Simulation summary

Calculations on Tl2BaF4 [I4/mmm] with r2SCAN+rVV10 yield a volume per atom of 20.4 Å³/atom.
With DFT-r2SCAN, we obtain for Al2Ni4Ca [P42/mnm, no. 136] a volume per atom of 14.1 Å³/atom.
With DFT-r2SCAN, we obtain for ZnMo8Sb [P4mm, no. 99] a volume per atom of 16.0 Å³/atom.
Calculations on ZrPS [P4/nmm] with r2SCAN+rVV10 yield a volume per atom of 16.9 Å³/atom.